{"formula": "Mo6CaS8", "sg": "R-3, rhombohedral", "case": "+1.6% axial strain in the [0001] direction", "xc": "revTPSS", "remark": "doubtful", "density of states N(E) averaged over approximately EF ± 0.4 eV [states/eV per atom]": 0.448}
{"formula": "WIr3O8", "sg": "R-3, rhombohedral", "case": "+2.4% (0001) biaxial strain", "xc": "PBE", "density of states N(E) averaged over approximately EF ± 0.4 eV [states/eV per atom]": 0.254}
{"formula": "TaTiN2", "sg": "Amm2, orthorhombic", "xc": "vdW-DF-cx", "density of states N(E) averaged over approximately EF ± 0.4 eV [states/eV per atom]": 0.530, "max. atomic spin moment ms [μB]": 0.154}
{"formula": "Ti4GeSi7", "sg": "C2, monoclinic", "case": "-3.6% axial strain in the [010] direction", "xc": "PBE", "density of states N(E) averaged over approximately EF ± 0.4 eV [states/eV per atom]": 0.351}